| Compound | Case | Theory | Remark | Zn 2p3/2 binding energy shift relative to the substrate peak [eV] |
|---|---|---|---|---|
| clean (10-10) surface of wurtzite ZnO | surface Zn atom (bonded to 3 O, and to Cl of the adsorbate; level with the adsorbate-free surface's top heavy atom; one of 2 alike) beside intact adsorbed HfCl4, at a coverage of 0.75/nm² | PBEsol ΔSCF on r2SCAN+rVV10 geometries | its lab check passed, but had no case like this | 0.33 |